Computed values

Compound	System	Functional	Remark	Thermochemical reaction threshold ΔE(0 K) [eV]
the gas-phase dissociative electron attachment e⁻ + IrCl2 → IrCl⁻ + Cl	-	CCSD(T)//ωB97X-D3(BJ)	not checked against measurements; a ground state's spin is unsure	1.97
gas-phase EI fragmentation B2(OH)4 + e⁻ → [HOB(OH)B(O)OH]⁺ (rearrangement ion) + H + 2e⁻	parent molecule: tetrahydroxydiboron	CCSD(T)//ωB97X-D3(BJ)	not checked against measurements	9.54
dissociative electron attachment to gas-phase MoBr2(CO)2 yielding Br⁻ and MoBr(CO)2	-	PBE0-D3(BJ)//ωB97X-D3(BJ)	not checked against measurements; a ground state's spin is unsure	0.21
gas-phase ion-pair dissociation e⁻ + AsOCl → AsO⁺ + Cl⁻ + e⁻	-	PBE0-D3(BJ)//ωB97X-D3(BJ)	not checked against measurements	8.45
the gas-phase ion-pair formation e⁻ + SnCl3(OtBu) → SnCl2(OtBu)⁺ + Cl⁻ + e⁻	-	ωB97M-V//ωB97X-D3(BJ)	not checked against measurements	8.04
gas-phase dissociative electron attachment e⁻ + Hf(NH2)(NMe2)3 → Hf(NH2)(NMe2)2 + NMe2⁻	-	r2SCAN-D4//ωB97X-D3(BJ)	not checked against measurements	3.40
Mn(OH)(CO)2⁻ + CO⁺ ion-pair channel of gas-phase Mn(OH)(CO)3 under electron impact	-	B2GP-PLYP-D3(BJ)//ωB97X-D3(BJ)	not checked against measurements; the double hybrid and the other functionals disagree; a ground state's spin is unsure	15.16
gas-phase dissociative ionization e⁻ + RhMeF2 → RhMeF + F⁺ + 2 e⁻	-	r2SCAN-D4//ωB97X-D3(BJ)	not checked against measurements	21.95
gas-phase dissociative ionization e⁻ + Nb(NtBu)(OH)2 → Nb(NtBu)(OH) + OH⁺ + 2 e⁻	-	ωB97M-V//ωB97X-D3(BJ)	not checked against measurements; a ground state's spin is unsure	18.36
gas-phase dissociative ionization e⁻ + HfMeCl2 → HfMeCl⁺ + Cl + 2 e⁻	-	PBE0-D3(BJ)//ωB97X-D3(BJ)	not checked against measurements	12.12
the gas-phase dissociative ionization e⁻ + CrOF3 → CrOF2 + F⁺ + 2 e⁻	-	B2GP-PLYP-D3(BJ)//ωB97X-D3(BJ)	not checked against measurements; spin-contaminated	20.29
gas-phase F⁺ formation via e⁻ + C2F5CH=CH2 → F⁺ + CF3CFCHCH2 + 2e⁻	parent molecule: 3,3,4,4,4-pentafluoro-1-butene	PBE0-D3(BJ)//ωB97X-D3(BJ)	-	21.62